Computed values

crystal  symmetry  system  theory  remark  result
surface step (CH3)2NNH2* → N(CH3)2* + NH2* on Ir (111) precovered by 1.9 (Cp) per nm²  -  A = 1.61 nm²  RPBE//rev-vdW-DF2  the layer has a lower arrangement that the search missed; any barrier to entering the layer is left out  transition-state level on the energy profile, with the gas-phase reactant as zero 0.49 eV
O3 adsorbed on the clean adatom–rest-atom reconstructed Ge(111)-(2×2) surface  -  coverage 0.60 per nm², reacted: split into O2 (on Ge) and O (on Ge), 1 O-O bond opened  ωB97M-V//r2SCAN+rVV10  the same calculation in r2SCAN+rVV10 missed its lab check; other products may be lower  reactive adsorption energy relative to the gas-phase molecule (negative = exothermic) -7.34 eV
bimolecular gas-phase exchange WO2Cl2 + SiH2Cl2 → WH(O)2Cl + SiHCl3  -  -  transition-state theory with Eckart tunneling on ωB97M-V//ωB97X-D3(BJ)  not checked against measurements  base-10 logarithm of the high-pressure-limit probability of reaction per collision at 100 °C -20.5; base-10 logarithm of the high-pressure-limit probability of reaction per collision at 200 °C -17.4; base-10 logarithm of the high-pressure-limit probability of reaction per collision at 300 °C -15.4; base-10 logarithm of the high-pressure-limit probability of reaction per collision at 400 °C -13.9
Si-I  -  Ge–Fe defect pair (Ge_Si–Fe_i), net magnetization 3 μB (q = +1), 2 μB (q = 0)  HISS  the pair isn't bound at some charges; such barriers missed their lab check, and real ones can be far lower  classical thermal barrier for electron capture from the 1D configuration-coordinate model, starting charge state +1 0.03 eV; non-radiative electron-capture barrier by Marcus theory, starting from charge state +1 0.03 eV; hole capture barrier from Marcus theory (initial charge state 0) 2.36 eV
a-Ga-Zn-O (cation ratio Ga:Zn = 2:1)  -  Zn atom (neighbours O at 1.96, 1.98, 2.01 and 2.05 Å; nearest metal Ga at 2.71 Å; 6.53 Å from the defect) at an O vacancy holding one H (charge 0; as H on metal; the missing O was bonded to 2 Ga and 1 Zn; nearest metals Ga at 1.6 Å, Zn at 1.8 Å, Ga at 3.0 Å, Zn at 3.3 Å and Ga at 3.4 Å)  HSE06 on r2SCAN geometries  a learned potential made the glass; this form is never the stable one in HSE06  s contribution to the local spin moment in the PAW sphere 0.001 electrons; p-orbital spin population in the atom's PAW sphere 0.000 electrons; on-site d spin population (PAW sphere) 0.001 electrons
amorphous indium gallium zinc oxide with an atomic ratio of In:Ga:Zn = 4:1:1  -  Ga atom (neighbours O at 1.82, 1.83, 1.84 and 1.98 Å; nearest metal Ga at 3.11 Å; 2.52 Å from the defect) at interstitial H (charge +1; as a hydroxyl; nearest metals Zn at 2.4 Å, Ga at 2.5 Å, In at 2.6 Å, In at 2.8 Å and In at 2.9 Å)  LAK on r2SCAN geometries  such values missed their lab check; a learned potential made the glass  nuclear quadrupole coupling constant C_Q of ⁷¹Ga 27.7 MHz; ηQ 0.33
gaseous Mg(NEtMe)(OH)  -  name: (ethylmethylamido)(hydroxo)magnesium  G0W0@ωB97X-D3(BJ)//ωB97X-D3(BJ)  -  negative of the energy of occupied level 1 relative to vacuum, counted from the highest, degenerate levels grouped 7.7 eV
NbP  I41md, No. 109  substrate-free layer, 0.67 nm thick, parallel to the (100) plane, slab of 4 atomic layers, ordered H adlayer (2.6 atoms/nm²) on the top surface  RPBE on rescaled r2SCAN geometries  this method missed its lab check on elements' work functions  work function Φ averaged over both faces 4.46 eV
an intermediate of the gas-phase ligand exchange MoO2Cl2 + BBr3 → MoO2BrCl + BBr2Cl  -  singlet, with both the old and the new bonds  ωB97M-V//ωB97X-D3(BJ)  not checked against measurements  enthalpy minus the summed enthalpies of the isolated reactants, all at 298 K 22.6 kJ/mol
GaN  P63mc, No. 186  fluorine on the nitrogen site at the undissociated basal-plane screw dislocation, Burgers vector 1/3⟨11-20⟩, line along ⟨11-20⟩, core structure: shuffle set, in the middle of a six-membered ring, one defect per 12.7 Å of line  DFT-r2SCAN  this method missed its lab check in Si  segregation energy to the dislocation for charge state +2, sign chosen so that positive means attraction 1.40 eV; segregation energy to the dislocation for charge state +1, sign chosen so that positive means attraction 2.03 eV; segregation energy to the dislocation for charge state 0, sign chosen so that positive means attraction 2.62 eV
wurtzite ZnO  P63mc, No. 186  Na–vacancy defect pair (Na_Zn–V_O), charge 0, spin 1/2, about Cs symmetry, nucleus: Na with 3 O at 2.16 to 2.18 Å, part of the defect, 3.27 Å from the atom with the most spin  r2SCAN on HSE06 geometries  this charge is never the stable one; the isotropic part lacks core polarization  isotropic part of the sodium-23 hyperfine tensor 36.6 MHz; anisotropic HFCC b for Na-23 (A_parallel = a + 2b) 5.28 MHz
monoclinic HfO2(001) after amination, with bridge-bonded NH2 at 3.8 nm⁻² and bridge-bonded OH at 3.8 nm⁻²  -  Cl atom (bonded to Hf of the surface; accepting an H bond from N, accepting an H bond from O) of reacted HCl (split into Cl (on Hf) and H (on O)), θ = 0.95 nm⁻²  r2SCAN ΔSCF on r2SCAN+rVV10 geometries  its lab check passed, but had no case like this; the surface is metastable, as it has a lower form; other products may be lower  Cl 2p3/2 binding energy (referenced to the vacuum level of the adsorbate-free surface, calibrated to one measured line) 202.26 eV
Zr-doped α-Ga2O3 (R-3c) with 6.25% of the Ga sites substituted (2.6×10²¹ cm⁻³)  -  periodic neutral impurities, r2SCAN lattice of the undoped host, spin-orbit coupling neglected  LAK on r2SCAN geometries  not checked against measurements; dopant states pin the Fermi level, so the carrier count is an estimate  VBM shift upon doping, with host-core alignment -0.130 eV; Bloch spectral weight of the VB edge 92 %; Zr character of the VBM 0.2 %; energy shift of the bottom of the conduction band on doping, with the cores of the host atoms lined up 0.146 eV; conduction-band-edge spectral weight after doping 93 %; zirconium character of the conduction band edge 0.9 %
HfZrO4  Pc, No. 7  W–vacancy defect pair (W_Hf–V_Hf), polar orthorhombic phase, Hf and Zr in alternate (001) planes, charge -1, spin 1/2, about C1 symmetry, nucleus: O with 2 Zr at 2.15 to 2.28 Å, 2 Hf at 2.17 to 2.25 Å and 1 O at 2.23 Å, 2.23 Å from the atom with the most spin  r2SCAN on HSE06 geometries  this charge is never the stable one  eQV_zz/h at the ¹⁷O nucleus -2.18 MHz; spin density integrated over the atom's Voronoi cell 0.165 electrons
AlN (P63mc) with O on 1.39% of the N sites (6.7×10²⁰ cm⁻³)  -  periodic array of neutral dopants, at the undoped r2SCAN lattice, no spin-orbit coupling  TASK on r2SCAN geometries  not checked against measurements; the Fermi level is uncertain; the sampled k-points may miss some valleys  height of the Fermi level above the conduction band bottom 0.708 eV
zircon-type HfSiO4  -  Sb atom occupying a Hf lattice site (Sb_Hf), charge -2, spin 1/2, about D2d symmetry, nucleus: Si with 4 O at 1.61 to 1.63 Å, 3.66 Å from the atom with the most spin, mean of 4 alike  PBEsol on HSE06 geometries  this charge is never the stable one  spin density integrated over the atom's Voronoi cell 0.001 electrons
Nb diffusion in Cu (bulk)  -  -  DFT-PBEsol  the same calculation in r2SCAN missed its lab check  activation enthalpy of diffusion, including any defect formation enthalpy 1.90 eV
amorphous GeSe  -  reaction Ge-Se + H2O → Ge-OH + H-Se of one molecule with one Ge-Se bond, at one 2.37 Å bond picked as typical, with the attacked Ge bonded to 2 Se and 2 Ge, and the leaving Se to 2 Ge at an angle of 107° to the bond, in the product  r2SCAN+rVV10  a learned potential made the glass  d(Ge–Se) between the attacked and leaving atoms 3.51 Å; Ge(attacked)–O(molecule) distance 1.83 Å; O–H distance (O from the molecule, H the transferred atom) 4.15 Å; distance between the leaving Se and the transferred H 1.48 Å
intermediate of the gas-phase addition Mo((CH3)3CN)2(N(CH3)2)2 + BH3 → MoH(BH2NC(CH3)3)((CH3)3CN)(N(CH3)2)2  -  on the singlet surface, new bonds made with the old ones still present  PW6B95-D3(BJ)//ωB97X-D3(BJ)  not checked against measurements  enthalpy minus the summed enthalpies of the isolated reactants, all at 298 K -152.2 kJ/mol
wurtzite AlN  -  Ti in an interstitial position (Ti_i), 1 × 10^20 defects per cm^3, each with charge +2 and 2 unpaired electrons, no scattering by free carriers, mean over crystal directions  PBEsol (partly with r2SCAN force constants) + T-matrix and Boltzmann transport  the same calculation in r2SCAN missed its lab check on dopants that give free carriers; the defect's scattering is probably a little low; leaves out scattering by the defect's spin or reorientation  κ_lat(200 K) 196 W/(m K); κ_lat(400 K) 104 W/(m K); κ_lat(600 K) 74.3 W/(m K)
MgF2(110)  -  reaction Mg(C2H5)2* → Mg vacancy + Mg(C2H5)2(g) at a top Mg atom (originally bonded to 5 F), cell area 1.58 nm²  r2SCAN+rVV10  not checked against measurements  energy required for desorption of the etch product 3.35 eV
H transfer from adsorbed CH3CH(CH3)OH to the surface, leaving adsorbed CH3CH(CH2)OH, on Ru(0001) already bearing 1.9 MeCp ligands per square nanometer  -  A = 1.59 nm²  harmonic transition-state theory on RPBE//rev-vdW-DF2  may be too fast, as any rise to the separated fragments isn't counted; the reactant is unbound in this method, so this means little  log10(kf/s⁻¹) at 200 °C 1.1; log10(kf/s⁻¹) at 300 °C 3.0; log10(kf/s⁻¹) at 400 °C 4.4
Pd in place of one Sc atom in the top plane of the Sc-terminated ScSi(010) surface  -  axes c < a < b  rev-vdW-DF2  -  signed vertical distance of Pd above the clean slab's top atoms -0.42 Å; Pd offset from the lattice site 0.42 Å; nearest-neighbor Pd–Si distance 2.59 Å; nearest-neighbor Pd–Sc distance 2.93 Å; Pd Bader charge -0.59 e; maximum host-atom displacement Δr_max 0.06 Å
O-deficient antipolar orthorhombic (Pbca) Hf0.5Zr0.5O2 with 3.12% of the O sites vacant, uncompensated  -  polar-phase (001) in-plane lattice, ε∥ = -2%, this phase in its lowest-energy epitaxial orientation, single quasirandom Hf16Zr16O62 supercell  DFT (LDA)  not checked against measurements  ΔE relative to the polar Pca2_1 film -44.7 meV per formula unit